Calculated properties

## triclinic WNbSrTe5 (P-1)
r²SCAN results
ρ: 6.87 g/cm³
formation energy with respect to competing phases: 69 meV/atom
cohesive energy per atom: 4.13 eV atom⁻¹
density of states at the Fermi energy: 0.41 per eV per atom

## monoclinic CrGa6FeO12 (C2/c)
r2SCAN+U results
ρ: 5.70 g/cm³

## orthorhombic FeSrSi2O6 (Pbcn)
r2SCAN+U results
ρ: 4.13 g/cm³
formation energy with respect to competing phases: 29 meV/atom

## monoclinic RuZnY2O6 (P21/m)
r²SCAN results
ρ: 5.88 g/cm³
formation energy with respect to competing phases: 69 meV/atom
cohesive energy per atom: 5.89 eV atom⁻¹

## TlCuMoSe2S2 (C2)
r²SCAN results
ρ: 5.13 g/cm³
formation energy with respect to competing phases: 79 meV/atom
cohesive energy per atom: 3.74 eV atom⁻¹

## cubic BaSnO3 (Pm-3m)
r²SCAN results
ρ: 7.16 g/cm³
cohesive energy per atom: 5.23 eV atom⁻¹
expt.: density 7.23 g/cm³ (calculated from lattice parameter)

## cubic Mn2Y2O7 (Fd-3m)
r²SCAN results
ρ: 5.47 g/cm³
formation energy with respect to competing phases: -76 meV/atom
cohesive energy per atom: 6.09 eV atom⁻¹

## rhombohedral Fe6Ca2O11 (R-3m)
r²SCAN results
ρ: 3.54 g/cm³
formation energy with respect to competing phases: 93 meV/atom
cohesive energy per atom: 5.28 eV atom⁻¹

## rhombohedral Au2Mo4Ca (R-3m)
r²SCAN results
ρ: 10.37 g/cm³
cohesive energy per atom: 4.70 eV atom⁻¹
density of states at the Fermi energy: 0.582 per eV per atom

## trigonal PdOsLu (P3m1)
r²SCAN results
ρ: 14.83 g/cm³
formation energy with respect to competing phases: 83 meV/atom
cohesive energy per atom: 6.11 eV atom⁻¹
density of states at the Fermi energy: 0.68 per eV per atom

## rhombohedral Re2W3B4C3 (R3m)
r²SCAN results
ρ: 14.34 g/cm³
formation energy with respect to competing phases: 75 meV/atom
cohesive energy per atom: 7.46 eV atom⁻¹
density of states at the Fermi energy: 0.18 per eV per atom

## monoclinic SnCu3O5 (P21/c)
r2SCAN+rVV10 results
ρ: 6.54 g/cm³
formation energy with respect to competing phases: 51 meV/atom
cohesive energy per atom: 4.48 eV atom⁻¹

## rhombohedral Hf2PNSe (R-3m)
r2SCAN+rVV10 results
ρ: 8.79 g/cm³
formation energy with respect to competing phases: 44 meV/atom
cohesive energy per atom: 6.49 eV atom⁻¹
density of states at the Fermi energy: 0.09 per eV per atom

## tetragonal RuAg4O5 (I4/m)
r²SCAN results
ρ: 7.62 g/cm³
formation energy with respect to competing phases: 50 meV/atom
cohesive energy per atom: 3.62 eV atom⁻¹
density of states at the Fermi energy: 0.28 per eV per atom

## CaSn2Se4F2 (P-3m1)
r²SCAN results
ρ: 4.35 g/cm³
formation energy with respect to competing phases: 91 meV/atom
cohesive energy per atom: 3.88 eV atom⁻¹

## triclinic NbYO3 (P1)
r²SCAN results
ρ: 5.92 g/cm³
formation energy with respect to competing phases: -24 meV/atom
cohesive energy per atom: 7.12 eV atom⁻¹

## FeMoF6 (Pmn21)
r2SCAN+U results
ρ: 3.47 g/cm³
formation energy with respect to competing phases: 24 meV/atom

## Ge2Sb4Se3 (R-3m)
r2SCAN+rVV10 results
ρ: 5.80 g/cm³
formation energy with respect to competing phases: 52 meV/atom
cohesive energy per atom: 3.16 eV atom⁻¹
density of states at the Fermi energy: 0.02 per eV per atom

## ZnPtO2 (P42/mmc)
r²SCAN results
ρ: 9.75 g/cm³
cohesive energy per atom: 4.08 eV atom⁻¹
density of states at the Fermi energy: 0.229 per eV per atom

## Mo2Sb3P2 (Pmm2)
r2SCAN+rVV10 results
ρ: 6.90 g/cm³
formation energy with respect to competing phases: 112 meV/atom
cohesive energy per atom: 4.23 eV atom⁻¹
density of states at the Fermi energy: 0.48 per eV per atom

## cubic AlF3
r²SCAN results
ρ: 3.00 g/cm³
formation energy with respect to competing phases: 10 meV/atom
cohesive energy per atom: 5.42 eV atom⁻¹
expt.: AlF3 (R-3c): density 3.07 g/cm³ (288 to 298 K), cohesive energy 2067.5 kJ/mol (298 K, enthalpy of atomisation at 298.15 K)

## tetragonal FeSr2LiN2 (P42/mmc)
r²SCAN results
ρ: 4.07 g/cm³
formation energy with respect to competing phases: 42 meV/atom
cohesive energy per atom: 3.83 eV atom⁻¹
density of states at the Fermi energy: 0.01 per eV per atom

## trigonal Cu2Ni6Co2H5 (P-3m1)
GGA-PBEsol results
ρ: 8.61 g/cm³
formation energy with respect to competing phases: 43 meV/atom
density of states at the Fermi energy: 0.62 per eV per atom

## Rh2Si2Se (P21/m)
r2SCAN+rVV10 results
ρ: 6.81 g/cm³
formation energy with respect to competing phases: 64 meV/atom
cohesive energy per atom: 5.48 eV atom⁻¹
density of states at the Fermi energy: 0.40 per eV per atom